compound & symmetry & theory & remark & mixing energy relative to InGaS3 and InGaTe3 in the Cmc21 structure [meV/atom] \\
\hline
InGaTe2S & Cm, No. 8 & PBEsol+D3(BJ) & doubtful: it includes the strain energy of another functional's geometry & 49.82 \\